DFT results

Crystal  Space group  Functional  Ionization energy [eV]
TlAsO2(100) slab  Pbcm  r²SCAN  5.6